Simulation summary

Formula	Symmetry	Method	Mean distance from the K site to its 9 nearest neighbours [Å]
K₂NaRhI₄Br₂	No. 12	r2SCAN	3.786